First-principles data

tetragonal Ca$_2$ZrHfO$_6$ (space group P4/mmm) by HSEsol -> calculated direct gap E$_g$,dir 5.339 eV
tetragonal LiNaO (space group P4/nmm) by WC -> calculated direct gap E$_g$,dir 3.220 eV
trigonal HfSSe (space group P3m1) by r2SCAN -> calculated direct gap E$_g$,dir 1.876 eV
In7P4As2Sb (space group Cm) by PBE0 -> calculated direct gap E$_g$,dir 1.282 eV